At the DFT-PBEsol level, BaSr₄La₄ (I4/mmm, no. 139) shows a ΔE_f of 0.19 eV/atom.
According to DFT-r2SCAN, TaW₂Pb (Ama2, no. 40) has a ΔE_f of 0.55 eV/atom.